Computed values

With r2SCAN on r2SCAN+rVV10 geometries, we obtain for an O-site vacancy at the (100)-plane 180° domain wall in Pca2₁ orthorhombic Hf$_{0.5}$Zr$_{0.5}$O$_2$ (with the tetragonal pattern reversed and the polar layers in register, cations ordered in planes that alternate along c, charge 0, defect at (0.25, 0.75, 0.25) of the non-polar parent's cell, 3-fold O site, one defect per 51 Å² of wall) (remark: not checked against measurements; the two domains differ here, though by symmetry they shouldn't) an absolute energy difference between the two domains of 0.040 eV.
Calculations on (Al_Hf, V_O) defect pair at the 180° domain wall parallel to (100) in the polar orthorhombic Pca2₁ phase of Hf$_{0.5}$Zr$_{0.5}$O$_2$ (tetragonal pattern preserved, polar layers aligned, layered cation ordering along c, charge state +1, defect at (0, 0, 0) and (0.25, -0.25, -0.25) in the nonpolar parent cell, 3-fold coordinated O site, one defect per 51 Å² of wall area) with LDA on r2SCAN+rVV10 geometries (remark: not checked against measurements; uncorrected for its images' field, which can attract the wall) yield an absolute energy difference between the two domains of 0.331 eV.
Calculations on (Gd_Hf, V_O) defect pair at the 180° domain wall parallel to (010) in the polar orthorhombic Pca2₁ phase of HfO$_2$ (Pbca-type DW (tetragonal-mode reversal, no polar-layer shift), charge state +1, complex at (0, 0, 0) and (0.25, -0.25, -0.25) of the nonpolar parent, 3-coordinate O site, 53 Å² of DW per complex) with HSE06 on r2SCAN+rVV10 geometries (remark: not checked against measurements; the defect partly reverses its neighbours; the defect changes its form as the wall passes; the defect's form is only metastable; uncorrected for its images' field, which can attract the wall) yield an absolute energy difference between the two domains of 0.252 eV.
With r2SCAN on r2SCAN+rVV10 geometries, we obtain for (La_Hf, V_O) defect pair at the 180° domain wall parallel to (100) in the polar orthorhombic Pca2₁ phase of Hf$_{0.5}$Zr$_{0.5}$O$_2$ (tetragonal pattern flipped across the wall, polar layers lined up, alternating cation planes stacked along c, complex in the +1 charge state occupying (0, 0, 0) and (0.25, -0.25, 0.25) of the nonpolar parent structure, 3-coordinated oxygen site, one complex every 51 Å² of wall) (remark: not checked against measurements; the defect changes its form as the wall passes; the defect's form is only metastable; uncorrected for its images' field, which can attract the wall) an absolute energy difference between the two domains of 0.009 eV.
With LDA on r2SCAN+rVV10 geometries, we obtain for ferroelectric Pca21 HfO$_2$ with the La_Hf–V_O pair at a head-to-tail 90° (011) domain wall (a twin that exchanges b and c, by the operation (a,c,b), charge +1, defect at (0.5, 0, 0.5) and (0.25, -0.25, 0.75) of the non-polar parent's cell, 3-fold O site, one defect per 74 Å² of wall) (remark: not checked against measurements; the periodic cell distorts the wall's potential step; uncorrected for its images' field, which can attract the wall) an absolute energy difference between the two domains of 0.326 eV.
With HSE06 on r2SCAN+rVV10 geometries, we obtain for an O-site vacancy at the (100)-plane 180° domain wall in Pca2₁ orthorhombic ZrO$_2$ (with the tetragonal pattern reversed and the polar layers in register, charge +2, defect at (0.25, 0.25, 0.25) of the non-polar parent's cell, 4-fold O site, one defect per 51 Å² of wall) (remark: not checked against measurements; uncorrected for its images' field, which can attract the wall) an absolute energy difference between the two domains of 0.001 eV.
Calculations on Y in place of Hf paired with a vacancy of O at the 180° domain wall on (010) in polar orthorhombic (Pca21) HfO2 (with the tetragonal pattern kept and the polar layers in register, charge +1, defect at (0, 0, 0) and (-0.25, -0.25, 0.25) of the non-polar parent's cell, 3-fold O site, one defect per 53 Å² of wall) with PBEsol on r2SCAN+rVV10 geometries (remark: not checked against measurements; uncorrected for its images' field, which can attract the wall) yield an absolute energy difference between the two domains of 0.097 eV.
With LDA on r2SCAN+rVV10 geometries, we obtain for N in place of O at the 180° domain wall on (010) in polar orthorhombic (Pca21) Hf0.5Zr0.5O2 (with the tetragonal pattern kept and the polar layers in register, cations ordered in planes that alternate along c, at -2% biaxial strain across the polar axis, charge -1, defect at (0.25, 0.75, 0.25) of the non-polar parent's cell, 3-fold O site, one defect per 53 Å² of wall) (remark: not checked against measurements; the periodic cell distorts the wall's potential step; uncorrected for its images' field, which can attract the wall) an absolute energy difference between the two domains of 0.104 eV.
Calculations on gadolinium substituting for aluminum at the 180-degree domain wall on (21$\bar{3}$0) in wurtzite AlN (IDB* domain wall, kink-to-kink distance 2½ cells, step carried by the kinks already present, charge state q = 0, planar defect density of 1 per 82 Å² of wall) with r2SCAN on r2SCAN+rVV10 geometries (remark: not checked against measurements) yield an absolute energy difference between the two domains of 0.000 eV.
Calculations on Y in place of Hf paired with a vacancy of O at the 180° domain wall on (100) in polar orthorhombic (Pca21) Hf0.5Zr0.5O2 (with the tetragonal pattern kept and the polar layers in register, cations ordered in planes that alternate along c, charge +1, defect at (0, 0, 0) and (0.25, -0.25, 0.25) of the non-polar parent's cell, 3-fold O site, one defect per 51 Å² of wall) with LDA on r2SCAN+rVV10 geometries (remark: not checked against measurements; the defect changes its form as the wall passes; uncorrected for its images' field, which can attract the wall) yield an absolute energy difference between the two domains of 0.171 eV.
Calculations on a vacancy of O at the 180° domain wall on (100) in polar orthorhombic (Pca21) HfO2 (with the tetragonal pattern kept and the polar layers in register, charge 0, defect at (0.25, 0.75, 0.25) of the non-polar parent's cell, 3-fold O site, one defect per 51 Å² of wall) with r2SCAN+rVV10 (remark: not checked against measurements) yield an absolute energy difference between the two domains of 0.001 eV.
Calculations on N in place of O at the 180° domain wall on (100) in polar orthorhombic (Pca21) HfO2 (with the tetragonal pattern kept and the polar layers in register, charge -1, defect at (0.25, 0.25, 0.25) of the non-polar parent's cell, 4-fold O site, one defect per 51 Å² of wall) with r2SCAN+rVV10 (remark: not checked against measurements; uncorrected for its images' field, which can attract the wall) yield an absolute energy difference between the two domains of 0.006 eV.
With r2SCAN+rVV10, we obtain for Mn substituting for Ti with an associated O vacancy at the (100) 180° domain wall in the tetragonal phase of PbTiO$_3$ (with a and b clamped to SrTiO3, charge 0, defect at (0.5, 0.5, 0.5) and (0.5, 0.5, 0) of the non-polar parent's cell, one defect per 65 Å² of wall) (remark: not checked against measurements; the defect partly reverses its neighbours) an absolute energy difference between the two domains of 0.280 eV.
Calculations on Si(Hf) substitutional point defect at the 180° domain wall with (110) wall plane in FE orthorhombic Pca2_1 Hf$_{0.5}$Zr$_{0.5}$O$_2$ (with the tetragonal pattern reversed and the polar layers in register, cations ordered in planes that alternate along c, charge 0, defect at (0, 0, 0) of the non-polar parent's cell, one defect per 74 Å² of wall) with r2SCAN+rVV10 (remark: not checked against measurements) yield an absolute energy difference between the two domains of 0.000 eV.
Calculations on Al in place of Hf paired with a vacancy of O at the 180° domain wall on (100) in polar orthorhombic (Pca21) HfO2 (with the tetragonal pattern reversed and the polar layers in register, charge +1, defect at (0, 0, 0) and (-0.25, -0.25, -0.25) of the non-polar parent's cell, 3-fold O site, one defect per 51 Å² of wall) with r2SCAN on r2SCAN+rVV10 geometries (remark: not checked against measurements; the defect partly reverses its neighbours; uncorrected for its images' field, which can attract the wall; the defect changes its form as the wall passes) yield an absolute energy difference between the two domains of 0.003 eV.
Calculations on Sc(Zr) substitutional point defect at the 180° domain wall with (010) wall plane in FE orthorhombic Pca2_1 ZrO$_2$ (tetragonal mode preserved across the wall, polar layers in registry, charge state -1, defect at (0, 0, 0) in the nonpolar parent cell, one defect per 54 Å² of wall) with PBEsol on r2SCAN+rVV10 geometries (remark: not checked against measurements; uncorrected for its images' field, which can attract the wall) yield an absolute energy difference between the two domains of 0.000 eV.
With HSE06 on r2SCAN+rVV10 geometries, we obtain for Sr(Hf) substitutional point defect at the 180° domain wall with (010) wall plane in FE orthorhombic Pca2_1 Hf$_{0.5}$Zr$_{0.5}$O$_2$ (tetragonal pattern preserved, polar layers aligned, layered cation ordering alternating along c, charge state -2, defect at (0, 0, 0) in the nonpolar parent cell, one defect per 53 Å² of wall area) (remark: not checked against measurements; uncorrected for its images' field, which can attract the wall) an absolute energy difference between the two domains of 0.003 eV.
With HSE06 on r2SCAN+rVV10 geometries, we obtain for Si(Hf) substitutional point defect at the 180° domain wall with (010) wall plane in FE orthorhombic Pca2_1 HfO$_2$ (with the tetragonal pattern kept and the polar layers in register, at -1% biaxial strain across the polar axis, charge 0, defect at (0, 0, 0) of the non-polar parent's cell, one defect per 53 Å² of wall) (remark: not checked against measurements) an absolute energy difference between the two domains of 0.000 eV.
With PBEsol on r2SCAN+rVV10 geometries, we obtain for (Al_Zr, V_O) defect pair at the 180° domain wall parallel to (100) in the polar orthorhombic Pca2₁ phase of ZrO$_2$ (with the tetragonal pattern reversed and the polar layers in register, charge +1, defect at (0, 0, 0) and (-0.25, -0.25, 0.25) of the non-polar parent's cell, 3-fold O site, one defect per 51 Å² of wall) (remark: not checked against measurements; uncorrected for its images' field, which can attract the wall) an absolute energy difference between the two domains of 0.009 eV.
With r2SCAN on r2SCAN+rVV10 geometries, we obtain for the Nb-for-Li substitution at a (11$\bar{2}$0)-plane 180° domain wall in the R3c phase of LiNbO$_3$ (Y domain wall, defect in charge state +4 at fractional (0.25, 0.25, 0.25) of the non-polar rhombohedral parent cell, 82 Å² of wall area per defect) (remark: not checked against measurements; uncorrected for its images' field, which can attract the wall) an absolute energy difference between the two domains of 0.000 eV.
With r2SCAN+rVV10, we obtain for Gd(Hf) substitutional point defect at the 180° domain wall with (010) wall plane in FE orthorhombic Pca2_1 Hf$_{0.5}$Zr$_{0.5}$O$_2$ (tetragonal pattern preserved, polar layers aligned, layered cation ordering alternating along c, charge state -1, defect at (0, 0, 0) in the nonpolar parent cell, one defect per 53 Å² of wall area) (remark: not checked against measurements; uncorrected for its images' field, which can attract the wall) an absolute energy difference between the two domains of 0.000 eV.
Calculations on La in place of Al at the 180° domain wall on (11-20) in wurtzite AlN (the armchair inversion boundary, charge 0, one defect per 107 Å² of wall) with PBEsol on r2SCAN+rVV10 geometries (remark: not checked against measurements) yield an absolute energy difference between the two domains of 0.000 eV.
Calculations on a proton bound to O at the 180° domain wall on (010) in polar orthorhombic (Pca21) HfO2 (with the tetragonal pattern reversed and the polar layers in register, which is locally Pbca, charge +1, defect at (0.25, 0.25, 0.25) of the non-polar parent's cell, 4-fold O site, one defect per 53 Å² of wall) with HSE06 on r2SCAN+rVV10 geometries (remark: not checked against measurements; the proton changes its anion as the wall passes; uncorrected for its images' field, which can attract the wall; the defect changes its form as the wall passes) yield an absolute energy difference between the two domains of 0.002 eV.
With r2SCAN+rVV10, we obtain for (Y_Zr, V_O) defect pair at the 180° domain wall parallel to (010) in the polar orthorhombic Pca2₁ phase of ZrO$_2$ (Pbca-type DW (tetragonal-mode reversal, no polar-layer shift), charge state +1, complex at (0, 0, 0) and (-0.25, -0.25, 0.25) of the nonpolar parent, 3-coordinate O site, 54 Å² of DW per complex) (remark: not checked against measurements; uncorrected for its images' field, which can attract the wall; the defect changes its form as the wall passes) an absolute energy difference between the two domains of 0.001 eV.